Simulation summary

When the Zn(C2H5)2Cl/Ru(0001) adsorption system is calculated with rev-vdW-DF2, the net Bader charge on the adsorbate is -0.39 e, the work function change on adsorption (one adsorbate per 1.02 nm²) is -1.04 eV and the highest harmonic wavenumber of the adsorbate is 2985 cm-1. We ran r2SCAN on HSE06 geometries on B on Si's site next to F on O's site in α-quartz SiO2 (P3221) (charge -1, spin 1/2, about C1 symmetry, nucleus: F with 1 B at 1.48 Å, part of the defect, 2.1 Å from the atom with the most spin) (remark: this charge is never the stable one) and found that its net spin on the atom (in its Voronoi cell) is 0.106 electrons.